Calculated properties

Calculations on Fr₂LiPd₃F₁₂ (#166) with r2SCAN meta-GGA yield a palladium 4d occupation number per atom of 7.9, a band center ε_4d − E_VBM of occupied Pd states of -3.24 eV, a fluorine 2p occupation number per atom of 5.6 and a band center ε_2p − E_VBM of occupied F states of -4.13 eV.
With r2SCAN meta-GGA, we obtain for SrZnOTe (#19) a tellurium 5p occupation number per atom of 5.2 and a band center ε_5p − E_VBM of occupied Te states of -1.43 eV.
Calculations on Cs3La3CeS8 (R-3m) with r²SCAN+rVV10 yield a cerium 4f occupation number per atom of 1.0, a band center ε_4f − E_VBM of occupied Ce states of -0.41 eV, a sulfur 3p occupation number per atom of 4.8 and a band center ε_3p − E_VBM of occupied S states of -0.98 eV.
Calculations on Ac(CN₂)Cl (#11) with r2SCAN meta-GGA yield an actinium 6d occupation number per atom of 1.2, a band center ε_6d − E_VBM of occupied Ac states of -3.36 eV, an actinium 5f occupation number per atom of 0.4, a band center ε_5f − E_VBM of occupied Ac states of -2.76 eV, a carbon 2p occupation number per atom of 1.9 and a band center ε_2p − E_VBM of occupied C states of -4.48 eV.